First-principles data

DyGa3Ge3 [R3], temperature: 300, doping: 21 by a constant relaxation time in r²SCAN => n-type Seebeck coefficient S (CRTA, n = 10²¹ cm⁻³, T = 300 K) -35 μV/K